Simulation summary

| Compound | Space group | System | Method | Theoretical largest energy gap near the Fermi level [eV] | Theoretical energy of the lowest unoccupied state relative to the highest occupied state [eV] | net magnetic moment of the simulation cell (spin only) [μ_B] | Maximum local spin moment [μ_B] |
|---|---|---|---|---|---|---|---|
| monoclinic H4CoO2Cl2 | No. 12 | Ni_Co, 1/4 substitution | PBEsol0 | 4.887 | 4.887 | 11 | 2.700 |